First-principles data

TlInCl$_{6}$ (#5) / HSE06 / calculated minimum direct energy gap 3.70 eV